[DFT (PBEsol)] Σ3 (112)[1-10] symmetric tilt grain-boundary diffusion of the substitutional Mo–vacancy pair, vacancy on Al sites, in CsCl-type IrAl (remark: not checked against measurements; not relaxed in its magnetic state): segregation energy of the defect from the IrAl lattice interior (negative = trapped at the boundary) = -0.72 eV